Calculations on an O atom (bonded to 1 Ga and 2 Zn; 3.61 Å from the defect) at an O vacancy (charge +2; the missing O was bonded to 1 In, 1 Ga and 1 Zn; nearest metals Zn at 2.3 Å, In at 2.6 Å, Ga at 2.7 Å, Zn at 3.2 Å and In at 3.4 Å) in amorphous InGaZnO4 with LAK on r²SCAN geometries (remark: such values missed their lab check; a learned potential made the glass) yield a ¹⁷O C_Q of 5.01 MHz.